First-principles data

r2SCAN molecular dynamics run on clean Pt(111), one impact of a neutral 6.8 eV Xe atom, incident axis tilted 30° from the surface normal, two top-layer Pt atoms 1.34 and 1.09 Å off axis, slab T = 0 K, depth from the top host atom (+ below, − above) (remark: one trajectory, not a mean) finished: depth of the projectile (at 1.3 fs) = -4.32 Å, depth of the projectile (at 24 fs) = -3.69 Å, depth of the projectile (at 44.4 fs) = -3.13 Å, depth of the projectile (at 64.9 fs) = -2.57 Å, depth of the projectile (at 87.4 fs) = -2.05 Å, depth of the projectile (at 93 fs) = -1.97 Å
r2SCAN molecular dynamics run on clean W(100), one impact of a neutral 15 eV He atom, normally incident, aimed 0.42 Å from a top-layer W atom and 1.76 Å from one 1.5 Å deep, substrate temperature 0 K, depths relative to the highest substrate atom, negative above it (remark: one trajectory, not a mean) finished: depth of the projectile (at 0.5 fs) = -3.47 Å, depth of the projectile (at 2.9 fs) = -2.82 Å, depth of the projectile (at 5.3 fs) = -2.17 Å, depth of the projectile (at 7.8 fs) = -1.52 Å, depth of the projectile (at 10.5 fs) = -1.01 Å, depth of the projectile (at 11.9 fs) = -1.04 Å